{"compound": "Mn-Au compound MnAu3", "space_group": "#194", "system": "(0001) facet, thickness t = 11.7 Å", "method": "GGA-PBEsol", "remark": "not the ground state", "avg. NN distance r_NN [angstrom]": 2.802, "extent of the slab's atomic coordinates along the surface normal [angstrom]": 9.434, "minimum nearest-neighbour distance [angstrom]": 2.784}
{"compound": "indium gallium aluminum antimonide (In2GaAl2Sb5)", "space_group": "#119", "method": "MS0", "directional harmonic mean hole mass ⟨1/m_h*⟩⁻¹ [m_e]": 0.096}